crystal  method  d(Cu)_min at the bottom of the step [Å]  adatom Bader charge at the step's foot [e]  absolute Hirshfeld spin magnetic moment at the base of the step [μB]
Zn/Cu(111) (single adatom, B step, triangular microfacet)  r2SCAN+rVV10  2.42  0.19  0.00